Calculations on Cs₂LiAgCl₆ (I4/mmm, no. 139) with r2SCAN+rVV10 yield a magnetic moment per atom of 0.00 μB/atom.
Calculations on CuSi₂P₃ (Imm2, no. 44) with HSE06 hybrid DFT yield a volume per atom of 17.9 A^3/atom.